| Formula | Space group | Case | Method | Remark | Result |
|---|---|---|---|---|---|
| Co2CuSnGe | Pmma | - | DFT-PBEsol | - | average volume per atom 13.7 Å³ per atom |
| Li2Sr2Zn15 | R-3m | - | DFT (r2SCAN) | - | ρ 6.14 g/cm3; energy relative to competing phases 17 meV per atom; cohesive energy Ec 1.74 eV per atom; DOS at EF 0.28 per eV per atom |
| hexagonal perovskite barium nickelate | - | - | DFT (r2SCAN) | - | ρ 6.13 g/cm3; cohesive energy Ec 5.00 eV per atom |
| GaCrO3 | R-3 | - | r²SCAN+U | - | theoretical energy band gap 3.58 eV |
| Cd2AuAlSe4 | I-42m | - | r²SCAN+rVV10 | - | surface selenium vacancy formation energy 1.61 eV |
| Co3B (tricobalt boride) | Pnma | (201) facet | DFT (r2SCAN) | - | specific surface energy 2.62 J m-2 |
| Sr24Ca7NiO32 | R3m | - | PBE0 | - | ΔHf -2.75 eV per atom |
| BaTi4O6 | P4/mmm | - | r²SCAN+U | - | incompressibility 175 GPa |
| Tm2GeO5 | Pnma | - | DFT (r2SCAN) | 4f moments left out | magnetic moment 0.00 Bohr magnetons per atom |
| Zr2Ti2N3 | C2/m | - | DFT (r2SCAN) | - | ΔHf -1.76 eV per atom |
| ScZrTe4 | P2/m | - | r²SCAN+D4 | - | theoretical energy band gap 0.00 eV |
| Nb6Mo5Os | Immm | - | DFT (r2SCAN) | - | ρ 10.26 g/cm3; energy relative to competing phases -9 meV per atom; cohesive energy Ec 6.44 eV per atom; DOS at EF 0.53 per eV per atom |